With r2SCAN+rVV10, we obtain for wurtzite-type GaN with calcium substituted on 8.33% and silicon on 8.33% of the cation sites ((0001) film at 0% biaxial strain, one quasi-random Ga40Ca4Si4N48 cell) an average QTAIM atomic charge of Ga of 1.66 e, an average QTAIM atomic charge of Ca of 1.44 e, an average QTAIM atomic charge of Si of 3.12 e and an average QTAIM atomic charge of N of -1.76 e.